DFT results

MnCu₄ZnAl₂ in P4/mmm, neutral Al_Mn, 32-atom cell
functional: DFT-PBEsol
mean radial displacement of the defect's first coordination shell (positive outward): 0.011 Å
displacement d_max of the most displaced host atom: 0.069 Å

ZrV₂Ga₄ in I4/mmm
functional: DFT-HSE06
density of states within about 0.4 eV of the Fermi energy: 0.315 states/eV per atom
G_VRH: 96.13 GPa
VRH-averaged elastic modulus E: 236.9 GPa
elastic stiffness constant C11: 264.4 GPa
elastic stiffness constant C12: 129.2 GPa
elastic stiffness constant C13: 64.17 GPa

M-type GdTaO₄, Zn_Ta, 1 in 8
functional: DFT-HSE06
calculated widest gap in the density of states around EF: 3.964 eV
calculated highest occupied to lowest unoccupied eigenvalue gap: 0.294 eV
net magnetic moment of the simulation cell (spin only): 53 μB
largest atomic spin magnetic moment: 6.847 μB

MoCoGa(110) surface in F4̄3m, 9.8 Å film
functional: mBEEF
remark: doubtful: it includes the strain energy of another functional's geometry
specific surface energy: 2.6 J m⁻²

PuCl₃(0001) surface in P6₃/m, 4.2 Å film
functional: LDA+U
specific surface energy: 0.2 J m⁻²

Cu2HgSnS4 in I-42m
functional: DFT-r2SCAN
a-axis length: 5.592 Å
unit cell dimension c: 10.92 Å
measured: a = 5.58 Å (tetragonal)

Rh₃Cu₃S₈ in R3̄m, neutral V_S (next to 2 Cu and 2 Rh), 28-atom cell
functional: DFT-HSE06
density of states within about 0.4 eV of the Fermi energy: 0.363 states/eV per atom

YRh₄Ga₂Al in R3̄m, neutral Al_Rh (14-fold site), 32-atom cell, from the pure elements
functional: DFT-HSE06
remark: doubtful: it includes the strain energy of another functional's geometry
formation enthalpy: 2.0 eV

K₆ZnCdH₁₀ in I4̄2m
functional: HSE06@PBE
calculated band-gap energy: 4.7 eV

SrMg₄Ag₂(001) surface in P4₂/mnm, 4.6 Å film
functional: DFT-PBEsol
remark: doubtful
density of states within about 0.2 eV of the Fermi energy: 0.530 states/eV per atom

Hf₃VIr₁₂ in P4/mmm, Pd_Ir (site 2 of 5), 1 in 24
functional: DFT-r2SCAN
density of states within about 0.4 eV of the Fermi energy: 0.590 states/eV per atom

TiNi₄Al₅ in P4/mmm, Co_Ni (site 2 of 2), 1 in 16
functional: r2SCAN+rVV10
density of states within about 0.4 eV of the Fermi energy: 0.509 states/eV per atom

MgCoO₃(0001) surface in R3̄, 9.0 Å film
functional: r2SCAN+rVV10
magnetic moment: 0.2 Bohr magnetons per atom

Ba2AuO2Cl in R-3m
functional: HISS
G_VRH: 15.80 GPa
VRH-averaged elastic modulus E: 42.66 GPa
elastic stiffness constant C11: 75.50 GPa
elastic stiffness constant C12: 41.19 GPa
elastic stiffness constant C13: 31.59 GPa
elastic stiffness constant C33: 68.36 GPa

α-MoB2 in P6/mmm, Br substituting for B, 1 in 16
functional: r2SCAN+SOC
substitution energy: 6.1 eV

SiO₂ in C2/m, Al_Si (site 2 of 3), 1 in 12
functional: DSH
calculated widest gap in the density of states around EF: 6.372 eV
calculated highest occupied to lowest unoccupied eigenvalue gap: 4.200 eV
net magnetic moment of the simulation cell (spin only): 1 μB
largest atomic spin magnetic moment: 0.699 μB
measured: undoped SiO2 (phase not stated): band gap = 9.0 eV (300 K)